First-principles data

When EuGe₃I₈ [P3m1] is calculated with r²SCAN+rVV10, the formation energy per atom is -0.7 eV atom⁻¹.

When C₁₀H₂₀MgO₁₂ [P-1] is calculated with r²SCAN+rVV10, the ratio of bulk modulus to shear modulus is 2.21, the longitudinal acoustic velocity is 4.97 km/s, the transverse acoustic velocity is 2.64 km/s, the average sound speed v_avg is 2.95 km/s, the ΘD is 434 K and the lower limit of lattice thermal conductivity is 1.4 W/(m·K).

We ran r2SCAN on the Ca-Y-Rh compound Ca₂Y₂Rh₃ [R-3m] and found that its interband contribution to ε2 at 0.5 eV is 58, its interband contribution to ε2 at 0.75 eV is 65, its interband contribution to ε2 at 1 eV is 56, its interband contribution to ε2 at 1.25 eV is 31, its interband contribution to ε2 at 1.5 eV is 18 and its interband contribution to ε2 at 2 eV is 12.

We ran r²SCAN+rVV10 on sodium thallium plutonium iodide (NaTl₂PuI₆) [R3] and found that its formation energy per atom is -1.1 eV atom⁻¹.

When Ba4MnPa3O12 [Im-3m] is calculated with r2SCAN, the size of the spin moment per manganese atom with spin-orbit interaction included is 4.27 μ_B, the size of the spin moment per protactinium atom with spin-orbit interaction included is 0.24 μ_B and the net spin magnetisation including spin-orbit coupling is 5.89 μB per formula unit.

We ran r2SCAN on the Ca-Mg-Ga compound Ca₂Mg₃Ga₄ [Cmce] and found that its N(EF) is 0.37 per eV per atom.

We ran r2SCAN on LaPd4P2 [P42/mnm] (remark: metallic, and in good metals electrons carry most of the heat) and found that its ratio of bulk modulus to shear modulus is 3.88, its longitudinal acoustic velocity is 4.66 km/s, its transverse acoustic velocity is 2.04 km/s, its average sound speed v_avg is 2.30 km/s, its ΘD is 268 K and its lower limit of lattice thermal conductivity is 0.74 W/(m·K).

We ran r²SCAN+rVV10 on C₁₆H₁₈N₄Na₂O₁₂V₂ [P-1] and found that its E_hull is 192 meV atom⁻¹, its cohesive energy is 4.99 eV atom⁻¹ and its ρ_calc is 1.88 g/cm^3.

We ran r²SCAN+U+rVV10 on VBrCl [P3m1] and found that its average volume per atom is 24 Å³ per atom.

We ran r²SCAN+rVV10 on cesium manganese aluminum sulfide (Cs₂MnAlS₄) [Fddd] and found that its c-axis hole effective mass is 3.4 m_e, its hole effective mass along b is 24 m_e and its a-axis hole effective mass is 29 m_e.

When francium nickel iodide (FrNiI₃) [P6₃/mmc] is calculated with r²SCAN+U+rVV10, the asymptotic Curie temperature is -52 K.

When PbCrO(BO₃) [Pnma] is calculated with r²SCAN+U, the mean local plus induced spin moment per Cr atom is 3 μ_B.

We ran r2SCAN on Pd8AlSb2 [Immm] and found that its interband contribution to ε2 at 0.5 eV is 54, its interband contribution to ε2 at 0.75 eV is 44, its interband contribution to ε2 at 1 eV is 40, its interband contribution to ε2 at 1.25 eV is 34, its interband contribution to ε2 at 1.5 eV is 27 and its interband contribution to ε2 at 2 eV is 18.

When KSb4F13 [I-4] is calculated with r2SCAN, the average electron effective mass is 2.00 m_e.

When ZrMnZn11 [C2/m] is calculated with r2SCAN, the magnetization M is 0.0 μB/atom.

When Sc2NiAu [Fm-3m] is calculated with r2SCAN, the ⟨q_Bader⟩(Sc) is 1.59 e, the ⟨q_Bader⟩(Ni) is -1.23 e and the ⟨q_Bader⟩(Au) is -1.95 e.